We ran DD-PBE0 on HSE06 geometries on Ca on Hf's site next to a vacancy of O in monoclinic HfO2 (space group P21/c) (charge -1, spin 1/2, on the O site with 3 Hf at a mean 2.08 Å, about C1 symmetry) and found that its net spin magnetization summed over all Ca sites is 0.12 electrons, its net spin magnetization summed over all Hf sites is 0.57 electrons and its net spin magnetization summed over all O sites is 0.30 electrons.
We ran HSE06 on a defect pair of Ca replacing Y and Ca replacing Y (CaY–CaY) in cubic yttria (space group Ia-3) (q = -1, S = 1/2, 6-fold and 6-fold coordinated Y sites with mean O–Y distances of 2.28 and 2.28 Å, approximate C1 symmetry) (remark: this charge is never the stable one) and found that its net spin magnetization summed over all Ca sites is 0.00 electrons, its net spin magnetization summed over all O sites is 1.02 electrons and its net spin magnetization summed over all Y sites is -0.02 electrons.
When a defect pair of Ca replacing Ga and Cd replacing Ga (CaGa–CdGa) in wurtzite gallium nitride (charge state -1, total spin 1/2, point group approx. Cs) is calculated with DD-PBE0 on HSE06 geometries, the net spin magnetization summed over all Ca sites is 0.03 electrons, the net spin magnetization summed over all Cd sites is 0.02 electrons, the net spin magnetization summed over all Ga sites is -0.01 electrons and the net spin magnetization summed over all N sites is 0.96 electrons.
We ran r2SCAN on HSE06 geometries on a defect pair of Ca replacing Ga and Sn replacing Ga (CaGa–SnGa) in β-gallium(III) oxide (space group C2/m) (q = +1, S = 1/2, 6-fold and 6-fold coordinated Ga sites with mean O–Ga distances of 2.00 and 2.00 Å, approximate C1 symmetry) and found that its net spin magnetization summed over all Ca sites is 0.00 electrons, its net spin magnetization summed over all Ga sites is -0.02 electrons, its net spin magnetization summed over all O sites is 1.02 electrons and its net spin magnetization summed over all Sn sites is 0.00 electrons.